At the r2SCAN meta-GGA level, SrZnO2 (No. 166) ((10-10) biaxial strain, ε = +1%) shows a strain normal to the (10-10) plane of -1.062 %.

At the HSE06 hybrid DFT level, LaLiSTe (No. 166) ((10-10) biaxial strain, ε = +1.5%) shows a strain normal to the (10-10) plane of -1.363 %.

At the r2SCAN meta-GGA level, Sc4Au3In (No. 166) ((10-10) biaxial strain, ε = +1%) shows a strain normal to the (10-10) plane of -0.941 %.

According to r2SCAN meta-GGA, LiSnAs (No. 166) ((10-10) biaxial strain, ε = -1%) has a strain normal to the (10-10) plane of 0.586 %.